First-principles data

DFT-r2SCAN predicts that Hg2 Mn3 Se4 Te1 (Imm2, no. 44) has a density of 5.897 g/cm3, a mean nearest-neighbor separation of 2.616 Å, a lattice parameter along the a axis of 4.332 Å, a lattice parameter b of 4.347 Å, a length of lattice vector c of 30.19 Å and an average distance from the Mn site to its 4 nearest neighbors of 2.599 Å.